Crystal & Space group & System & Method & Remark & Magnetic moment [μB/atom] & measured \\
\hline
Mo3Fe3GaGe & Pm & - & GGA-PBEsol & - & 0.77 & - \\
Bi2AlFeO6 & R3 & on the lattice of Bi2RuFeO6 & GGA-PBEsol & - & 0.50 & - \\
CoFe2O4 & F-43m & - & GGA-PBEsol & - & 1.10 & CoFe2O4 (spinel, Fd-3m): saturation moment per atom 0.529 μB (0 K) \\
cubic Cu$_6$FeGeS$_8$ & F$\bar{4}$3m, no. 216 & external pressure of 20 GPa & GGA-PBEsol & - & 0.03 & - \\
tetragonal KMnP & P4/nmm, no. 129 & - & GGA-PBE & not the ground state & 0.55 & - \\
o-LiMnO$_2$ & - & under biaxial strain of +1% in the (010) plane & GGA-PBEsol & - & 0.00 & - \\
rhombohedral LiMnF$_3$ & R$\bar{3}$, no. 148 & - & HSE & not the ground state & 1.00 & - \\
tetragonal Li$_2$NiFeO$_4$ & I$\bar{4}$m2, no. 119 & - & GGA-PBE & - & 0.45 & - \\